DFT results

crystal & space group & functional & result \\
\hline
NaBi2Cl7 & P-1 & r2SCAN+rVV10 & mean Bader basin volume (Na) 11.1 Å³; mean Bader basin volume (Bi) 20.3 Å³; mean Bader basin volume (Cl) 31.7 Å³ \\
GeHg$_2$S & R3m & r2SCAN+rVV10 & mean Bader basin volume (Hg) 29.2 Å³; mean Bader basin volume (Ge) 19.2 Å³; mean Bader basin volume (S) 23.9 Å³ \\
CaGaSn & P3m1 & DFT (r2SCAN) & mean Bader basin volume (Ca) 15.5 Å³; mean Bader basin volume (Ga) 26.9 Å³; mean Bader basin volume (Sn) 35.9 Å³ \\
B$_4$Cs$_2$GeS$_9$ & C2 & r2SCAN+rVV10 & mean Bader basin volume (Cs) 40.1 Å³; mean Bader basin volume (Ge) 12.8 Å³; mean Bader basin volume (B) 4.1 Å³; mean Bader basin volume (S) 30.5 Å³ \\
Ag$_3$Ba$_2$Ge & Pmm2 & DFT (r2SCAN) & mean Bader basin volume (Ba) 29.2 Å³; mean Bader basin volume (Ag) 29.7 Å³; mean Bader basin volume (Ge) 29.9 Å³ \\
Co$_8$HfMnTi$_2$ & R3m & DFT (r2SCAN) & mean Bader basin volume (Hf) 13.1 Å³; mean Bader basin volume (Ti) 10.3 Å³; mean Bader basin volume (Mn) 12.5 Å³; mean Bader basin volume (Co) 13.2 Å³ \\
GaPdSc & P6$_3$/mmc & DFT (r2SCAN) & mean Bader basin volume (Sc) 11.1 Å³; mean Bader basin volume (Pd) 22.8 Å³; mean Bader basin volume (Ga) 17.4 Å³ \\
Ca$_2$LaN$_4$Pa & P2/m & DFT (r2SCAN) & mean Bader basin volume (Ca) 13.0 Å³; mean Bader basin volume (La) 18.9 Å³; mean Bader basin volume (Pa) 17.1 Å³; mean Bader basin volume (N) 17.1 Å³ \\
BaMnF4 & Cmc21 & r2SCAN+U & mean Bader basin volume (Ba) 24.2 Å³; mean Bader basin volume (Mn) 10.0 Å³; mean Bader basin volume (F) 15.4 Å³ \\
Ir$_6$RuW & P4/mmm & DFT (r2SCAN) & mean Bader basin volume (W) 11.9 Å³; mean Bader basin volume (Ru) 12.7 Å³; mean Bader basin volume (Ir) 14.9 Å³ \\
Mg$_2$N$_6$Ta$_2$Ti & C2/m & DFT (r2SCAN) & mean Bader basin volume (Mg) 4.9 Å³; mean Bader basin volume (Ti) 7.3 Å³; mean Bader basin volume (Ta) 9.5 Å³; mean Bader basin volume (N) 14.5 Å³ \\
F$_6$OSn$_4$ & P2$_1$2$_1$2$_1$ & DFT (r2SCAN) & mean Bader basin volume (Sn) 26.9 Å³; mean Bader basin volume (O) 14.1 Å³; mean Bader basin volume (F) 15.5 Å³ \\
As$_2$O$_{12}$S$_3$ & P2$_1$/c & r2SCAN+rVV10 & mean Bader basin volume (As) 15.2 Å³; mean Bader basin volume (S) 3.7 Å³; mean Bader basin volume (O) 15.6 Å³ \\
CeTeO5 & C2/c & DFT (r2SCAN) & mean Bader basin volume (Ce) 15.5 Å³; mean Bader basin volume (Te) 8.5 Å³; mean Bader basin volume (O) 15.0 Å³ \\
Ag$_4$GeO$_4$ & P$\bar{1}$ & DFT (r2SCAN) & mean Bader basin volume (Ag) 18.3 Å³; mean Bader basin volume (Ge) 7.7 Å³; mean Bader basin volume (O) 12.5 Å³ \\
GaNbRh & P6$_3$/mmc & DFT (r2SCAN) & mean Bader basin volume (Nb) 13.9 Å³; mean Bader basin volume (Rh) 18.0 Å³; mean Bader basin volume (Ga) 13.3 Å³ \\